hafnium titanate (space group P-42_1m, #113) / r²SCAN (remark: without LO-TO splitting) / highest Γ-point phonon frequency: 809 cm^-1
BiSeO (space group I4/mmm), at 2 GPa / PBEsol (remark: without LO-TO splitting) / highest Γ-point phonon frequency: 399 cm^-1
MgHg3S2Te2 (space group R3m, #160) / PET-OMAD-S (machine-learned potential) (remark: without LO-TO splitting) / highest Γ-point phonon frequency: 273 cm^-1
Nb2W (space group I4/mmm) / PET-OMAD-S (machine-learned potential) (remark: without LO-TO splitting) / highest Γ-point phonon frequency: 215 cm^-1